Formula  Symmetry  Case  Theory  Remark  Result
single Mg atom on freestanding pristine monolayer 1T-TiS$_2$  -  transition state for permeation through the layer  r2SCAN+rVV10  -  d$_⊥$ from the sheet mid-plane 0.00 Å; Bader partial charge of magnesium 1.65 e; shortest Mg-S distance 2.39 Å; shortest Mg-Ti distance 2.57 Å; energy required to deform the sheet 3.92 eV
SrHfO$_3$ with the perovskite structure  -  (001) epilayer with -3% biaxial strain, sp. gr. I4/mcm  DFT (PBEsol)  not checked against measurements; its symmetry isn't settled  softest optical mode frequency at Γ (20 atoms per cell, LO-TO splitting not included) 23 cm-1; ω$_{max}$(Γ) (optical modes, 20-atom cell, no LO-TO splitting) 851 cm-1
3C-SiC  F$\bar{4}$3m  Al$_{\mathrm{i}}$ center, charge +3, defect conc. 1E20 cm-3, w/o free-carrier scattering  PBEsol (partly with r2SCAN force constants) + T-matrix and Boltzmann transport  the same calculation in r2SCAN missed its lab check on dopants that give free carriers; the defect's scattering is probably a little low  mode-averaged phonon-defect scattering rate at ν = 2 THz 0.16 ns⁻¹; mode-averaged phonon-defect scattering rate at ν = 3 THz 0.93 ns⁻¹; mode-averaged phonon-defect scattering rate at ν = 4 THz 3.5 ns⁻¹; mode-averaged phonon-defect scattering rate at ν = 6 THz 28 ns⁻¹; mode-averaged phonon-defect scattering rate at ν = 8 THz 140 ns⁻¹; mode-averaged phonon-defect scattering rate at ν = 12 THz 220 ns⁻¹
clean (110)-oriented RuAl surface  -  surface Ru atom (bonded to 6 Al and 4 Ru, and to Mo of the adsorbate; 0.2 Å below the adsorbate-free surface's top heavy atom) beside reacted MoF6 (split into F5Mo (on Al and Ru) and F (on Al and Ru)), surface coverage 1.00 nm⁻²  r2SCAN ΔSCF on r2SCAN+rVV10 geometries  its lab check passed, but had no case like this; other products may be lower  Ru 3d5/2 binding energy shift relative to the substrate peak 0.84 eV; Ru 3d5/2 core-level shift excluding final-state screening, relative to the same line of the substrate 0.76 eV; Ru 3d5/2 XPS shift due to final-state effects, measured from the substrate's own peak 0.08 eV
gas-phase DEA channel SnF$_4$(OH$_2$) + e⁻ → SnF$_3$(OH$_2$)⁻ (as loosely bound fragments) + F  -  -  r2SCAN-D4//ωB97X-D3(BJ)  not checked against measurements  thermodynamic energy threshold E$_{thr}$ at 0 K 0.65 eV
polar orthorhombic (Pca21) ZrO$_2$ with Nd on 6.25% of the cation sites and compensating vacancies on 1.56% of the O sites  -  (001) film, +2% biaxial strain, one Zr$_{30}$Nd$_2$O$_{63}$ SQS  DFT (r2SCAN)  not checked against measurements  average clamped static dielectric constant 29.6; clamped out-of-plane dielectric constant of the film (static) 32.2; average high-frequency dielectric constant ε$_∞$ 4.95; clamped static relative permittivity along a (long axis) 23.0; ε$_{22}$^S (static) 33.6; static dielectric constant along the polar c axis at fixed strain 32.2
ordered Sc$_{0.125}$Al$_{0.875}$N  Cm  Ge$_{\mathrm{Al}}$ center, chemically ordered alloy, 2a site, 4 N neighbors, mean bond length 1.91 Å  DFT (r2SCAN)  -  number of unpaired electrons (q = +1) 0.0; number of unpaired electrons (q = 0) 1; number of unpaired electrons (q = -1) 0.0; number of unpaired electrons (q = -2) 1
gaseous GeCl4(NHMe2)  -  name: tetrachloro(dimethylamine)germanium  ωB97M-V//ωB97X-D3(BJ)  not checked against measurements  vertical ionization potential 10.50 eV; adiabatic ionization energy (cation is a weakly bound complex of fragments) 8.14 eV; EA_v 0.59 eV; EA_ad 1.94 eV; vertical photodetachment energy of the anion 3.13 eV
amorphous WO3 with 4.1 OH per nm² (a model of tungsten's native oxide)  -  reaction O-H* + MoCl5 → O-MoCl4* + HCl at a full inhibitor layer of (dimethylamino)trimethylsilane (bound by SiMe3(NMe2) + H* → SiC3H9* + C2H7N; 2.7 per nm²), less one molecule per cell,, 1.46 nm² cell, gas at 10 Pa  transition-state theory on HSE06-D3(BJ)//r2SCAN+rVV10  not checked against measurements; from a constrained structure, not a true saddle; its electronic state is in doubt; may be too low, as electrons probably enter the slab's coarsely sampled conduction band; one patch of a glass that a learned potential made; with estimated vibrations  Arrhenius activation energy at 400 °C, relative to the adsorbed state 1.64 eV; decadic logarithm of the rate coefficient in s⁻¹ for reaction out of the adsorbed state at 400 °C 1.0; decadic logarithm of the reaction probability per incident molecule at 400 °C -9.5
cyclo[C(CH$_3$)CH$_2$CH$_2$CH$_2$CH$_2$]* → cyclo[C(CH$_3$)CH$_2$CH$_2$CH$_2$CH]* + H* on Rh(211)  -  -  RPBE//rev-vdW-DF2  -  reaction barrier measured from the adsorbed reactant 0.04 eV
Al3Hf  I4/mmm  Al-Hf divacancy, D022 structure  RPBE  the same calculation in r2SCAN missed its lab check on diffusion in compounds  effective E$_f$ of the defect in stoichiometric material at 300 °C 3.44 eV
gaseous Au(C11H20N2)(Me) (C11H20N2 has SMILES CC(C)(C)n1[c-][n+](C(C)(C)C)cc1)  -  from the crystal with space group P21/c, 8 formula units per primitive cell  rev-vdW-DF2  -  magnitude of the molecular dipole 6.69 D; mean bond length ⟨d(Au–C)⟩ 2.063 Å